Cl₆KNaPu (P3̄1c) / r2SCAN+U / Pu–Cl nearest-neighbor distance 2.61 angstrom / Na–Cl nearest-neighbor distance 2.80 angstrom / K–Cl nearest-neighbor distance 3.15 angstrom
Pd₂RuSe₂ (Ibam) / r2SCAN / Ru–Se nearest-neighbor distance 2.42 angstrom / Pd–Se nearest-neighbor distance 2.44 angstrom